According to PBEsol, Al3Cu8Ti4Hf (Pm-3m) has a shear modulus of 55 GPa and a Young's modulus of 146 GPa. At the r2SCAN level, LiBeSb (F-43m) shows a shear modulus of 36.1 GPa and a Young's modulus of 88.3 GPa. At the PBEsol level, Mn2GeSi (P21) shows a shear modulus of 134 GPa and a Young's modulus of 332 GPa. At the PBEsol level, VTi2Sr3N6 (P21/m) shows a shear modulus of 48 GPa and a Young's modulus of 128 GPa. According to r2SCAN+rVV10, AgMoSbS (P63mc) has a shear modulus of 30 GPa and a Young's modulus of 80 GPa. According to r2SCAN, Fe5LaP3 (P4mm) has a shear modulus of 49 GPa and a Young's modulus of 127 GPa. In the lab, CoO (Fm-3m) shows a shear modulus of 72 GPa (polycrystal, 298 K). In the lab, CoO (cubic, Fm-3m) shows a Young's modulus of 186 GPa (polycrystal, 293 K). According to r2SCAN+U, CoO (P42/mmc) has a shear modulus of 17 GPa and a Young's modulus of 49 GPa. According to PBEsol, SnMn4Ti2Ge (P4/mmm) has a shear modulus of 92 GPa and a Young's modulus of 239 GPa. According to r2SCAN+rVV10, CdCaO2 (R-3m) has a shear modulus of 62 GPa and a Young's modulus of 162 GPa. According to r2SCAN+rVV10, Ba4Sb2Te (I-42d) has a shear modulus of 19 GPa and a Young's modulus of 48 GPa. According to PBEsol, Rh4FeCa2B4 (Fmmm) has a shear modulus of 93 GPa and a Young's modulus of 235 GPa. According to r2SCAN, Li2MnSiO4(O2) (P21/m) has a shear modulus of 75 GPa and a Young's modulus of 191 GPa. At the r2SCAN level, V2Ti2MgN5 (C2/m) shows a shear modulus of 195 GPa and a Young's modulus of 466 GPa. According to r2SCAN, InGe2As (I-42d) has a shear modulus of 34 GPa and a Young's modulus of 85 GPa. According to r2SCAN+rVV10, SrHo2O4 (Pnma) has a shear modulus of 73 GPa and a Young's modulus of 185 GPa. At the r2SCAN+U level, VAl2O4 (P-3m1) shows a shear modulus of 110 GPa and a Young's modulus of 280 GPa. According to r2SCAN, RuFeO4 (Cmmm) has a shear modulus of 93 GPa and a Young's modulus of 242 GPa. According to r2SCAN+U, CuZn3Fe8O16 (P-4m2) has a shear modulus of 72 GPa and a Young's modulus of 190 GPa. At the r2SCAN+U level, BeCu2O4 (Fd-3m) shows a shear modulus of 112 GPa and a Young's modulus of 284 GPa. According to r2SCAN, Be2ScCN (P3m1) has a shear modulus of 185 GPa and a Young's modulus of 425 GPa. According to r2SCAN, chalcopyrite CuBS2 has a shear modulus of 69 GPa and a Young's modulus of 175 GPa. At the r2SCAN level, Ag3(HSeO4)(SeO4) (P1) shows a shear modulus of 10 GPa and a Young's modulus of 26 GPa. At the r2SCAN level, ZrMgLu3N5 (Cm) shows a shear modulus of 144 GPa and a Young's modulus of 345 GPa. According to r2SCAN+U, Cr2AgNa2O8 (C2/m) has a shear modulus of 19 GPa and a Young's modulus of 51 GPa.